ordered Hf0.5Zr0.5TiMnRu (P-4m2) was studied in DFT-PBEsol, where its B_0 equals 195 GPa.